DFT results

We ran r²SCAN+rVV10 on the ruthenium interstitial in GeAsSe (space group Pnna, orthorhombic) (remark: the guest may have taken a host atom's site) and found that its ruthenium Bader net charge at a total defect charge of -2 is -0.11 e.
We ran scalar-relativistic r²SCAN on an isolated pair of neutral Li and Ba atoms (lowest electronic state found, relative to the separate atoms) (remark: not checked against measurements) and found that its pair interaction energy at an interatomic distance of 1.4 Å is 11.79 eV, its pair interaction energy at an interatomic distance of 1.5 Å is 8.294 eV, its pair interaction energy at an interatomic distance of 1.6 Å is 5.843 eV, its pair interaction energy at an interatomic distance of 1.8 Å is 2.952 eV, its pair interaction energy at an interatomic distance of 2 Å is 1.543 eV and its pair interaction energy at an interatomic distance of 2.2 Å is 0.823 eV.
We ran transition-state theory on optB88-vdW//r²SCAN+rVV10 on the reaction [C4H9O3P]H* + RuCp2 → [C4H9O3P]Ru(C5H5)* + CpH (RuCp2 = bis(cyclopentadienyl)ruthenium) at a full inhibitor layer of butylphosphonic acid (bound by BuPO3H2 → PC4H10O3* + ½ H2; 5.4 per nm²), less one molecule per cell, on clean (111) facet of Cu (1.48 nm² cell, gas at 10 Pa) (remark: not checked against measurements; a higher saddle may lie on the way; from a constrained structure, not a true saddle; the reference layer relaxed to a lower form; with estimated vibrations) and found that its Ea(from adsorbed state, 250 °C) in the Arrhenius rate law is 3.20 eV, its log k (base 10, k in s⁻¹) for the surface reaction from the adsorbed state at 250 °C is -18.1, its log10 kr (reverse reaction, kr in s⁻¹) at 250 °C is 3.7 and its log₁₀ of the forward reaction rate per surface site (s⁻¹) at 250 °C, back reaction ignored is -25.2.
We ran r2SCAN on (Ca, Ti) co-doped layered hexagonal GaN with 16.7% Ca and 16.7% Ti on the cation sites, layers held flat (stress-free, one quasi-random Ga32Ca8Ti8N48 cell) (remark: not checked against measurements) and found that its a is 3.453 angstrom and its c-axis lattice constant is 4.634 angstrom.
When the reaction O-H* + Ru(tmm)(CO)3 → O-Ru(CO)3(tmm·H)* (Ru(tmm)(CO)3 = tricarbonyl(trimethylenemethane)ruthenium) at a full inhibitor layer of 1,2,4-triazole (bound by triazole + OH* → C2H2N3* + H2O; 3.4 per nm²) on a-SiO2 with a surface OH coverage of 4.1 per nm² (1.45 nm² cell) is calculated with optB88-vdW//r²SCAN+rVV10 (remark: not checked against measurements; an unconfirmed saddle; one patch of a glass that a learned potential made; the slab has a lower form), the apparent barrier (transition state vs. separated reactants) is 1.33 eV, the activation barrier relative to the adsorbed state is 2.10 eV and the shift of the transition-state energy by the inhibitor, inhibited less uninhibited surface, each at its best site is 1.43 eV.
When gaseous Mg(OH)⁺ (singlet, cation of: hydroxomagnesium) is calculated with ωB97X-D3(BJ), the R_Mg–O is 1.700 angstrom.
When a Ga atom (bonded to 4 O at 1.80 to 1.88 Å) (the 2nd highest in coupling of 3 such) in glassy InGaZnO4 (defect-free, quenched sample 3) is calculated with r²SCAN with semicore states (remark: such values missed their lab check; a learned potential made the glass), the ⁷¹Ga quadrupolar coupling constant C_Q is 17.9 MHz.
When a single gold atom on the (111) face of iridium is calculated with r²SCAN+rVV10 (remark: this method missed its lab check on barriers), the Ea for hopping along the fast-diffusion direction is 0.172 eV.
We ran optB88-vdW//rev-vdW-DF2 on the reaction Cu(hfac)2* → Cu(hfac)* + hfac* on Al-terminated θ-CuAl2(001) precovered with 0.5 hfac per nm² (1.83 nm² cell, hfac: hexafluoroacetylacetonate) (remark: the same calculation in rev-vdW-DF2 missed its lab check on clean surfaces' barriers; an adsorbed state may be short-lived; it may split as it lands; the surface itself rearranges; no saddle was found on the path; the top lies below the separated reactants or products) and found that its Ea along the proposed path (from the adsorbed reactant) is -0.03 eV.
We ran RPBE on an In dangling bond (back-bonded to two As and one O) near the HfO2/In-terminated InAs(001) interface (0.3 Å into the InAs from interface 1, the upper cation-terminated (001) face of InAs against HfO2, total charge 0, reaction: In• + HF → In-F + H) (remark: one path at one site in one model; the released atom ends up bonded, not free; not checked against measurements) and found that its barrier for the forward reaction is 0.46 eV, its reverse barrier is 0.76 eV and its EFS − EIS is -0.29 eV.
When the migration of a lattice Ir atom into a neighboring V_Ir site in IrSi (space group Pnma, orthorhombic) (3.04 Å jump with fractional vector 0, -0.5, -0.41) is calculated with r2SCAN (remark: not checked against measurements; the crystal distorts easily, so it may depend on the cell; may depend on the cell's size), the migration energy Em is 2.39 eV.
When a C atom (bonded to F and 2 C, and to Ru of the surface; one of 2 alike) of intact adsorbed hexafluorobutadiene on O-precovered Ru(0001) (0.25 ML, hcp sites, 2×2) (coverage 0.99 per nm²) is calculated with r²SCAN on r²SCAN+rVV10 geometries (remark: at best metastable, as a reacted form is lower; a bond of the surface opens), the ground-state Bader charge of C is 0.51 e, the final-state partial charge on C from Bader analysis, including the charge of the core hole is -0.41 e, the increase in the adsorbate's Bader electron population with the core hole (an overestimate of the charge transfer) is 0.86 and the full span of initial-state C 1s XPS shifts within the set of like atoms (highest − lowest) is 0.22 eV.
We ran RPBE//rev-vdW-DF2 on the reaction cyclo[CH(Si)CHCHCHCH]* → (Cp)* + Si* on Si-terminated PtSi(011) (axes b < a < c) (remark: not checked against measurements) and found that its surface reaction energy ΔE, each adsorbate in its own cell is 0.25 eV.
When the hydrogen interstitial in corundum-type Ga2O3 is calculated with HSE06, the H–O nearest-neighbour bond length for charge +1 is 1.00 angstrom.
When the reaction [C2H3O]* + Ru(EtCp)2 → EtCp* + [C2H3O]Ru(EtCp)* (Ru(EtCp)2 = bis(ethylcyclopentadienyl)ruthenium) at a full inhibitor layer of acetic acid (bound by AcOH → C2H3O* + O* + ½ H2; 3.9 per nm²) on bare Mo(110) (1.54 nm² cell, gas at 10 Pa) is calculated with transition-state theory on r²SCAN+rVV10 (remark: not checked against measurements; a product has no bond to the surface, and might desorb; an unconfirmed saddle; its electronic state is in doubt; the product can fall back, so it assumes a further step that takes 1 s; with estimated vibrations), the log10 of the site-normalized net reaction rate in s⁻¹ at 150 °C, with competing channels neglected is -27.6, the log10 of the site-normalized net reaction rate in s⁻¹ at 250 °C, with competing channels neglected is -25.1 and the log10 of the site-normalized net reaction rate in s⁻¹ at 350 °C, with competing channels neglected is -23.3.
When eta2-CuAl (space group C2/m) ((001) top surface, current along [010], single crystal with fully diffuse surfaces) is calculated with r²SCAN + a Boltzmann size-effect model (remark: not checked against measurements; its bulk resistivity comes from a calculation that missed its lab check), the resistivity of a 5 nm wide square wire at 295 K is 25.4 μΩ cm, the resistivity of a 10 nm wide square wire at 295 K is 14.6 μΩ cm and the resistivity of a 20 nm wide square wire at 295 K is 9.16 μΩ cm.
When vacancy-mediated zinc diffusion in TiSi2 (space group Fddd, orthorhombic) (on Si's site, paired with a vacancy of Si, axes a < b < c, rich limits set by the pure elements or spontaneous vacancies, ignoring other compounds) is calculated with r2SCAN (remark: this method missed its lab check; diffusion in real samples may be far faster), the Ti-rich activation energy for diffusion via equilibrium vacancies is 2.33 eV and the Si-rich activation energy for diffusion via equilibrium vacancies is 3.12 eV.
When a substitutional sulfur impurity at the oxygen site in paratellurite (TeO2) is calculated with HSE06 (remark: a further charge may be stable), the highest thermodynamically stable charge state is 4 e and the minimum stable charge state is -2 e.
We ran optB88-vdW//rev-vdW-DF2 on RhCl adsorbed on Rh(111) precovered with 4.0 I per nm² (1.01 nm² cell) (remark: the same calculation in rev-vdW-DF2 missed its lab check on clean surfaces) and found that its formation energy referenced to solid Rh and gas-phase HCl and H2 is -0.05 eV and its ΔE_ads relative to the clean surface (positive = weaker adsorption) is -0.18 eV.
We ran r²SCAN with spin–orbit coupling on LaIrGe3 (space group I4mm, tetragonal) (r2SCAN structure) and found that its ρλ along the a axis at constant λ is 26.5 ×10⁻¹⁶ Ω m², its c-axis ρ₀λ figure of merit in the constant-mean-free-path approximation is 18.4 ×10⁻¹⁶ Ω m² and its resistivity-mean free path product ρλ in the constant-λ approximation (from the orientationally averaged conductivity) is 23.1 ×10⁻¹⁶ Ω m².
When the SiH3CH2CHCH2* → CH2CHCH2* + SiH3* step on the Ni-terminated (100) facet of δ-Ni2Si, indexed with b < a < c is calculated with harmonic transition-state theory on r²SCAN+rVV10//rev-vdW-DF2 (remark: the same calculation in rev-vdW-DF2 missed its lab check on barriers; the barrier may be too low, as DFT didn't follow the whole path; it probably has a faster way to split), the log₁₀ of the forward rate constant kf (s⁻¹) at 200 °C is 1.1, the log₁₀ of the forward rate constant kf (s⁻¹) at 300 °C is 3.2, the log₁₀ of the forward rate constant kf (s⁻¹) at 400 °C is 4.7, the log10 kb (s⁻¹ per site, unit coverages) at 300 °C is 0.4 and the log10 γ at 300 °C, γ = reaction probability per gas-surface collision is 0.0.
We ran HSE06//r²SCAN+rVV10 on the removal of one surface atom as InF(g) on InP(110) + 8.2 F/nm² (adsorbed on the bare surface) (1.47 nm² cell) (remark: not checked against measurements; a rebuilt layer, which a real surface needn't reach; an upper bound) and found that its removal energy of the most easily removed site found, with surface species providing any ligands is 3.13 eV.
When an isolated neutral Na–Bi atom pair (lowest electronic state found, relative to the separate atoms) is calculated with scalar-relativistic r²SCAN (remark: not checked against measurements; lacks spin-orbit coupling, which matters here), the pair interaction energy at an interatomic distance of 1.5 Å is 16.80 eV, the pair interaction energy at an interatomic distance of 1.6 Å is 11.87 eV, the pair interaction energy at an interatomic distance of 1.8 Å is 5.869 eV, the pair interaction energy at an interatomic distance of 2 Å is 2.723 eV, the pair interaction energy at an interatomic distance of 2.2 Å is 0.841 eV and the pair interaction energy at an interatomic distance of 2.4 Å is -0.270 eV.
When substitutional H at the O site in amorphous HfO2 between two Ru(0001) electrodes (1.0 Å from the electrode's outer plane at interface 1, at a site bonded to 3 Hf + 1 Ru, 10.5×10¹³ per cm²) is calculated with r2SCAN (remark: one site in one model; the defect moves or rebonds away from this site; not checked against measurements), the defect formation energy for electrons exchanged with the electrode Fermi level, with respect to H2 and O2 molecules is 3.49 eV.